CaV4O6 in Cmcm
functional: HSE06
computed band-gap energy: 0.41 eV

tetragonal potassium azide
functional: HSE06
computed band-gap energy: 5.53 eV

ZrTaOs in P4/nmm
functional: r2SCAN
computed band-gap energy: 0.00 eV

Ba7SrZn16O24 in Fmmm
functional: r2SCANh
computed band-gap energy: 2.94 eV

In3Al8AsP12 in P1
functional: DD-RSH-CAM with spin-orbit coupling
computed band-gap energy: 0.76 eV

Ca2Pd2Bi in Fdd2
functional: r2SCAN
computed band-gap energy: 0.00 eV

BiScTe3 in P2_1/m
functional: HSE06
computed band-gap energy: 1.30 eV

Lu3Pd4 in R-3
functional: r2SCAN+rVV10
computed band-gap energy: 0.00 eV

Ba2ZnV2O8 in P2_1/c
functional: r2SCAN+U
computed band-gap energy: 3.93 eV

DyMn2Ge2 in I4/mmm
functional: r2SCAN
remark: 4f levels left out
computed band-gap energy: 0.00 eV

Ga2SiS in I-42d
functional: r2SCAN+rVV10
computed band-gap energy: 1.68 eV

copper antimony ditelluride in Pnma
functional: r2SCAN+rVV10
computed band-gap energy: 0.42 eV

HgCd2Te3 in Cc, start: r²SCAN
functional: GW (G0W0 from r2SCAN)
computed band-gap energy: 1.05 eV

hexagonal GeSb4Te7 in P-3m1
functional: HSE06
computed band-gap energy: 0.55 eV
experiment: GeSb4Te7 (amorphous): optical gap = 0.5 eV (film, optical transmission)

Cu8BeAl7O16 in R-3m
functional: B3LYP
computed band-gap energy: 0.00 eV

Ag16Hg7FeSn8Se32 in Cm
functional: TASK
computed band-gap energy: 0.11 eV